DFT results

- AlGa3N2AsP (space group Cm): DFT (r2SCAN) formation energy -0.47 eV/atom
- CdZn4S5 (space group R3m): revPBE (remark: doubtful: it includes the strain energy of another functional's geometry) formation energy -0.82 eV/atom
- BiCr2FeO8 (space group P-3m1): PBE+U formation energy -1.62 eV/atom
- NiCo3Si4 (space group R3): DFT (PBEsol) formation energy -0.69 eV/atom
- ordered Cd0.5Zn0.5Te (space group R-3m): DFT (PBEsol) formation energy -0.20 eV/atom
- MnCdS2 (space group C2/m): DFT (LDA) (remark: doubtful: it includes the strain energy of another functional's geometry) formation energy -0.53 eV/atom
- VTiHf2N4 (space group P2/m): DFT (PBE) formation energy -1.54 eV/atom
- BaHfS3 (space group P3m1): PW91 (remark: doubtful: it includes the strain energy of another functional's geometry) formation energy -1.60 eV/atom
- WSnS2Se2 (space group P2/m): DFT (LDA) (remark: doubtful: it includes the strain energy of another functional's geometry) formation energy -0.41 eV/atom
- ordered Ge0.75Si0.25 (space group R3m): DFT (PBEsol) formation energy 0.02 eV/atom
- SnMoS4 (space group P-6m2): r2SCAN+D3(BJ) formation energy -0.57 eV/atom
- Ge2BiSb3Te8 (space group Pm): rev-vdW-DF2 formation energy -0.12 eV/atom